Simulation summary

CaBeO2 (space group P3121), compare: mixture; DFT-PBEsol; V_0 (PBEsol) 10.39 Å^3/atom; PBEsol formation enthalpy ΔH_f at 0 K -2.901 eV/atom
Si site in FER silica zeolite containing 0 Ge; PBE-D3; H2O binding energy 31.5 kJ mol⁻¹; CH3CN binding energy 64.9 kJ mol⁻¹; diameter of the largest free sphere (D_f) 3.9 Å
Al5AuS8 (space group F-43m); r2SCAN+rVV10; theoretical density 3.83 g/cm^3; energy above the lowest-energy combination of other phases 47 meV atom⁻¹; cohesive energy 4.46 eV/atom
Ba3Te4I2 (space group C2/c); r2SCAN+rVV10; theoretical density 5.20 g/cm^3; cohesive energy 3.79 eV/atom